First-principles data

Sr3NBi (space group P63/mmc), (11-20) surface, 10.9 Å film by r²SCAN => mean nearest-neighbor separation 2.703 Å, geometric slab thickness excluding atomic radii 10.37 Å, shortest interatomic distance d$_{min}$ 2.421 Å
(110)-oriented TiRu$_5$Si$_4$ surface (space group #123), 4.2 Å thick film by r²SCAN => mean nearest-neighbor separation 2.459 Å, geometric slab thickness excluding atomic radii 2.238 Å, shortest interatomic distance d$_{min}$ 2.442 Å
Hf$_2$TaS$_3$Te$_3$ (space group #8), two-dimensional (2D) nanosheet, 2-layer-thick film by r²SCAN+D3(BJ) => mean nearest-neighbor separation 2.605 Å, height difference Δz between the highest and lowest atoms 10.49 Å, average interlayer distance d 6.659 Å
(001)-oriented NbNi$_2$ surface (space group #139), 11.7 Å thick film by r²SCAN => mean nearest-neighbor separation 2.558 Å, geometric slab thickness excluding atomic radii 10.27 Å, shortest interatomic distance d$_{min}$ 2.549 Å
AlPSiS (space group #156), two-dimensional (2D) nanosheet, 2-layer-thick film by HSE06+D3 => mean nearest-neighbor separation 2.282 Å, height difference Δz between the highest and lowest atoms 12.46 Å, average interlayer distance d 7.984 Å
paramontroseite VO2 (space group Pnma), (100) surface, 13.9 Å film by r²SCAN => mean nearest-neighbor separation 1.824 Å, geometric slab thickness excluding atomic radii 13.44 Å, shortest interatomic distance d$_{min}$ 1.745 Å
(110)-oriented ZrNb$_2$Mo surface (space group #123), 9.1 Å thick film by r²SCAN => mean nearest-neighbor separation 2.719 Å, geometric slab thickness excluding atomic radii 6.833 Å, shortest interatomic distance d$_{min}$ 2.624 Å
(11$\bar{2}$0)-oriented HgZn$_3$Se$_4$ surface (space group #156), 4.1 Å thick film by HSE06 => mean nearest-neighbor separation 2.408 Å, geometric slab thickness excluding atomic radii 2.768 Å, shortest interatomic distance d$_{min}$ 2.381 Å
Bi$_2$Sb$_4$S$_4$Te$_5$ (space group #8), two-dimensional (2D) nanosheet, 2-layer-thick film by r²SCAN+D3(BJ) => mean nearest-neighbor separation 2.825 Å, height difference Δz between the highest and lowest atoms 17.41 Å, average interlayer distance d 10.06 Å
(100)-oriented RhPt$_3$ surface (space group #139), 7.8 Å thick film by r²SCAN => mean nearest-neighbor separation 2.704 Å, geometric slab thickness excluding atomic radii 5.789 Å, shortest interatomic distance d$_{min}$ 2.690 Å
(100)-oriented BaSrCa$_2$Sb$_2$O surface (space group #107), 9.6 Å thick film by r²SCAN => mean nearest-neighbor separation 2.742 Å, geometric slab thickness excluding atomic radii 7.743 Å, shortest interatomic distance d$_{min}$ 2.348 Å
(010)-oriented HfNbTi$_2$C$_4$ surface (space group #8), 7.8 Å thick film by r²SCAN => mean nearest-neighbor separation 2.119 Å, geometric slab thickness excluding atomic radii 6.303 Å, shortest interatomic distance d$_{min}$ 2.043 Å
(110)-oriented Zr$_4$FeGa surface (space group #124), 4.6 Å thick film by r²SCAN => mean nearest-neighbor separation 2.638 Å, geometric slab thickness excluding atomic radii 3.679 Å, shortest interatomic distance d$_{min}$ 2.474 Å
(001)-oriented MgIr$_2$O$_6$ surface (space group #136), 9.3 Å thick film by r²SCAN => mean nearest-neighbor separation 1.874 Å, geometric slab thickness excluding atomic radii 8.790 Å, shortest interatomic distance d$_{min}$ 1.772 Å
(10$\bar{1}$1)-oriented MgNi$_6$Ga$_8$ surface (space group #148), 11.2 Å thick film by r²SCAN => mean nearest-neighbor separation 2.378 Å, geometric slab thickness excluding atomic radii 10.11 Å, shortest interatomic distance d$_{min}$ 2.313 Å
Nb2Rh5Pt5 (space group C2/m), (100) surface, 10.4 Å film by r²SCAN => mean nearest-neighbor separation 2.669 Å, geometric slab thickness excluding atomic radii 10.12 Å, shortest interatomic distance d$_{min}$ 2.601 Å